Simulation summary

formula & system & theory & remark & Bader charge of that O [e] \\
\hline
interstitial O in amorphous InGaZnO4 & charge -1, with O bonded to Zn at 1.95 Å, Zn at 2.02 Å, Ga at 2.09 Å & DFT (r2SCAN) & a learned potential made the glass & -0.91 \\